Computed values

| formula | symmetry | system | method | remark | result |
|---|---|---|---|---|---|
| bismuth tantalum oxide (BiTa7O19) | P-6c2 | - | r²SCAN | signs depend on the cell's orientation | Pockels coefficient (r22) -0.44 pm/V |
| YSbS3 | P21/m | valence-band holes | r²SCAN + SOC | The undoped crystal's own electrons and holes change the coefficient by 10 μV/K or more up to 10¹⁸ per cm³ at 900 K, and the second set's often at heavier doping and lower temperature too. Those values hang on the gap, and on giving electrons and holes the same relaxation time. r2SCAN usually makes a gap too narrow. HSE06 gives these bands a gap of 1.36 eV | Seebeck coefficient at 300 K (doping 1e+18 per cm³) 477 μV/K; Seebeck coefficient at 300 K (doping 1e+19 per cm³) 284 μV/K; Seebeck coefficient at 300 K (doping 1e+20 per cm³) 132 μV/K; Seebeck coefficient at 300 K (doping 1e+21 per cm³) 41 μV/K |